Simulation summary

transition-state theory on HSE06-D3(BJ)//r2SCAN+rVV10 run on otherwise bare GaN(101̄0) surface under +1.5% biaxial strain, reaction H* + H* → H2(g) (recombinative desorption) at two bonded surface atoms (Ga-H and N-H), 1.35 nm² surface cell (remark: r2SCAN+rVV10 missed its lab check on barriers) finished: decadic logarithm of the kinetic constant for passing over the barrier, k in s⁻¹, at 700 °C = 1.2, decadic logarithm of the kinetic constant for passing over the barrier, k in s⁻¹, at 900 °C = 3.3, decadic logarithm of the kinetic constant for passing over the barrier, k in s⁻¹, at 1100 °C = 4.8
transition-state theory on r2SCAN+rVV10 run on α-cristobalite SiO2(101) with 4.9 single silanols per nm², etch step (*O)3SiF + HF(g) + H2O(g) → (*O)2SiF2 + *OH + H2O(g) (HF breaking the Si-O back bond, with H2O as the proton's relay; biaxially strained by -4%), 1.50 nm² cell (remark: this method missed its lab check on barriers; the products lie above the transition state) finished: log10 k (k in s⁻¹, reaction from the adsorbed state, 25 °C) = -9.5, log10 k (k in s⁻¹, reaction from the adsorbed state, 250 °C) = -0.3, log10 k (k in s⁻¹, reaction from the adsorbed state, 600 °C) = 4.6